Computed values

Calculations on SrMgAu2Si2 (space group P-3m1) with DFT-HSE06 yield a DOS within ~0.2 eV of EF of 0.300 states/eV per atom, a Voigt–Reuss–Hill shear modulus of 42.90 GPa, a polycrystalline Young's modulus (Hill) of 108.9 GPa, a c11 of 181.5 GPa, a c12 of 64.75 GPa and a c13 of 42.23 GPa.
Calculations on Ir2CuGa (space group Fm-3m) with DFT-HSE06 yield a DOS within ~0.2 eV of EF of 0.482 states/eV per atom, an average Fermi velocity of 7.360 10⁵ m/s, a Voigt–Reuss–Hill shear modulus of 107.3 GPa, a polycrystalline Young's modulus (Hill) of 281.8 GPa, a c11 of 350.9 GPa and a c12 of 202.1 GPa.
Calculations on TaNb2TiC4 (space group P3m1) with BEEF-vdW (remark: doubtful) yield a DOS within ~0.2 eV of EF of 0.486 states/eV per atom.
Calculations on HfPt2Si2 (space group I4/mmm) with DFT-PBEsol yield a DOS within ~0.2 eV of EF of 0.615 states/eV per atom.
With DFT (LDA), we obtain for HfIrCuAl (space group F-43m) a DOS within ~0.2 eV of EF of 0.597 states/eV per atom and an average Fermi velocity of 4.126 10⁵ m/s.
With r²SCAN-L, we obtain for Hf5Ni3 (space group P4/mmm) a DOS within ~0.2 eV of EF of 0.860 states/eV per atom.
With DFT-HSE06, we obtain for RhPd5 (space group P4/mmm) a DOS within ~0.2 eV of EF of 1.032 states/eV per atom.
With r²SCAN+SOC, we obtain for RuMoCN (space group Amm2) (remark: doubtful: the average over energy may be far from the value at the Fermi level itself, and can even change the other way) a DOS within ~0.2 eV of EF of 0.445 states/eV per atom.
Calculations on CuSnSeS2 (space group C2/m) with DFT-r2SCAN yield a DOS within ~0.2 eV of EF of 0.447 states/eV per atom.
With DFT-HSE06, we obtain for Ti4GeC2Sb (space group P-6m2) a DOS within ~0.2 eV of EF of 0.437 states/eV per atom.
Calculations on YNiAl5 (space group P4/mmm) with DFT-PBEsol yield a DOS within ~0.2 eV of EF of 0.328 states/eV per atom, a Voigt–Reuss–Hill shear modulus of 70.78 GPa, a polycrystalline Young's modulus (Hill) of 170.7 GPa, a c11 of 211.9 GPa, a c12 of 32.48 GPa and a c13 of 42.33 GPa.
Calculations on ZnHfPtPd (space group F-43m) with r²SCAN+D3(BJ)-ATM yield a DOS within ~0.2 eV of EF of 0.470 states/eV per atom and an average Fermi velocity of 6.201 10⁵ m/s.